According to HSE06+D3, a two-dimensional structure of AuHS (Aem2, No. 39) (2L) has an electron affinity of 2.42 eV.

According to r2SCAN, a neutral bismuth-on-tellurium antisite (BiTe) in lanthanum bismuth telluride LaBiTe (Pnma, No. 62) (24-site supercell) has a mean outward shift of the defect site's first shell of neighbours of -0.009 Å and a largest shift of a host atom of 0.105 Å.

At the HSE06 level, the iron indium oxide FeIn2O4 (I41/amd, No. 141) shows a density of states within about 0.4 eV of the Fermi level of 0.102 states/eV per atom, a spin polarisation near the Fermi level of -98.06 % and a largest spin moment on one atom of 3.477 μB.

According to r2SCAN+SOC, gallium substituting for tin (GaSn) (site 1 of 2) in a sheet of tin selenide Sn3Se4 (1 in every 12 substituted) (remark: doubtful: the cells may differ in a second way, such as a distortion that only some of them made, so their differences needn't come from the stated change) has a density of states within about 0.4 eV of the Fermi level of 0.220 states/eV per atom.